{"formula": "a-SiO2 with a surface OH coverage of 4.1 per nm²", "case": "reaction O-H* + Hf(NEtMe)4 → O-Hf(NEtMe)3* + HNEtMe (Hf(NEtMe)4 = tetrakis(ethylmethylamido)hafnium) at a full inhibitor layer of bis(dimethylamino)dimethylsilane (bound by SiMe2(NMe2)2 + H* → SiC4H12N* + C2H7N; 2.1 per nm²), 1.45 nm² supercell, gas pressure 10 Pa", "xc": "transition-state theory on r2SCAN+rVV10", "remark": "not checked against measurements; from a constrained structure, not a true saddle; one patch of a glass that a learned potential made; the slab has a lower form; with estimated vibrations", "log10 of the net rate per site in s⁻¹, ignoring competing reactions (150 °C)": -9.3, "log10 of the net rate per site in s⁻¹, ignoring competing reactions (250 °C)": -9.1, "log10 of the net rate per site in s⁻¹, ignoring competing reactions (350 °C)": -8.9}
{"formula": "a-Si3N4 surface bearing 4.3 NH2 groups and 4.3 NH groups per nm²", "case": "reaction Mo(MeCp)(CO)2(NO) → Mo(MeCp)(CO)(NO)* + CO (Mo(MeCp)(CO)2(NO) = dicarbonyl(methylcyclopentadienyl)(nitrosyl)molybdenum) at a full inhibitor layer of acetylacetone (enol) (bound by Hacac + NH2* → C5H7O2* + NH3; 3.4 per nm²), 1.16 nm² supercell, gas pressure 10 Pa", "xc": "transition-state theory on optB88-vdW//r2SCAN+rVV10", "remark": "not checked against measurements; from a constrained structure, not a true saddle; its edge-sharing tetrahedra may be unusually reactive; one patch of a glass that a learned potential made; the final products' energy is unknown; the slab has a lower form; with estimated vibrations", "log10 of the net rate per site in s⁻¹, ignoring competing reactions (150 °C)": -49.1, "log10 of the net rate per site in s⁻¹, ignoring competing reactions (250 °C)": -40.0, "log10 of the net rate per site in s⁻¹, ignoring competing reactions (350 °C)": -33.9}
{"formula": "clean Ru(0001) surface", "case": "reaction [C4H10O3P]H* + MoCl5 → [C4H10O3P]MoCl4* + HCl at a full inhibitor layer of butylphosphonic acid (bound by BuPO3H2 → PC4H10O3* + ½ H2; 5.7 per nm²), 1.57 nm² supercell, gas pressure 10 Pa", "xc": "transition-state theory on r2SCAN+rVV10", "remark": "not checked against measurements; each molecule is taken to wait as the bound ion; from a constrained structure, not a true saddle; the adsorbed precursor is ionized, so this holds only at about one per cell; the final products' energy is unknown; the reference layer relaxed to a lower form; with estimated vibrations", "log10 of the net rate per site in s⁻¹, ignoring competing reactions (250 °C)": -29.3, "log10 of the net rate per site in s⁻¹, ignoring competing reactions (400 °C)": -20.4, "log10 of the net rate per site in s⁻¹, ignoring competing reactions (550 °C)": -16.6}
{"formula": "clean W(110) surface", "case": "reaction [CHO2]* + MoCl5 → Cl* + [CHO2]MoCl4* at a full inhibitor layer of HCOOH (bound by HCOOH → CHO2* + ½ H2; 7.4 per nm²), 1.48 nm² supercell, gas pressure 10 Pa", "xc": "transition-state theory on rev-vdW-DF2//r2SCAN+rVV10", "remark": "not checked against measurements; the product can fall back, so it assumes a further step that takes 1 s; with estimated vibrations", "log10 of the net rate per site in s⁻¹, ignoring competing reactions (250 °C)": -5.3, "log10 of the net rate per site in s⁻¹, ignoring competing reactions (400 °C)": -6.1, "log10 of the net rate per site in s⁻¹, ignoring competing reactions (550 °C)": -7.5}
{"formula": "a-HfO2 with a surface OH coverage of 6.7 per nm²", "case": "reaction O-H* + SiH4 → O-SiH3* + H2, 1.19 nm² supercell, gas pressure 10 Pa", "xc": "transition-state theory on ωB97M-V//r2SCAN+rVV10", "remark": "r2SCAN+rVV10 missed its lab check on sticking probabilities; one patch of a glass that a learned potential made", "log10 of the net rate per site in s⁻¹, ignoring competing reactions (150 °C)": -4.7, "log10 of the net rate per site in s⁻¹, ignoring competing reactions (250 °C)": -3.6, "log10 of the net rate per site in s⁻¹, ignoring competing reactions (350 °C)": -2.8, "log10 of the net rate per site in s⁻¹, ignoring competing reactions (450 °C)": -2.2}
{"formula": "a-Al2O3 with a surface OH coverage of 7.2 per nm²", "case": "reaction [C4H9O3P]H* + Ru(EtCp)2 → [C4H9O3P]Ru(EtCp)* + EtCpH (Ru(EtCp)2 = bis(ethylcyclopentadienyl)ruthenium) at a full inhibitor layer of butylphosphonic acid (bound by BuPO3H2 + OH* → PC4H10O3* + H2O; 5.4 per nm²), 1.11 nm² supercell, gas pressure 10 Pa", "xc": "transition-state theory on HSE06-D3(BJ)//r2SCAN+rVV10", "remark": "not checked against measurements; an unconfirmed saddle; one patch of a glass that a learned potential made; the reference layer relaxed to a lower form; the separated products may be too high; the slab has a lower form; with estimated vibrations", "log10 of the net rate per site in s⁻¹, ignoring competing reactions (150 °C)": -42.5, "log10 of the net rate per site in s⁻¹, ignoring competing reactions (250 °C)": -34.8, "log10 of the net rate per site in s⁻¹, ignoring competing reactions (350 °C)": -29.6}
{"formula": "bare TiN(100)", "case": "reaction MoO2Cl2 → MoO2Cl2* (between the inhibitors) at a full inhibitor layer of benzotriazole (bound by benzotriazole → C6H4N3* + ½ H2; 5.0 per nm²), less one molecule per cell,, 1.78 nm² cell, gas at 10 Pa", "xc": "transition-state theory on rev-vdW-DF2//r2SCAN+rVV10", "remark": "not checked against measurements; from a constrained structure, not a true saddle; its electronic state is in doubt; the top may be a constrained point on the way into the layer; with estimated vibrations", "log10 of the net rate per site in s⁻¹, ignoring competing reactions (250 °C)": -10.7, "log10 of the net rate per site in s⁻¹, ignoring competing reactions (400 °C)": -8.7, "log10 of the net rate per site in s⁻¹, ignoring competing reactions (550 °C)": -7.4}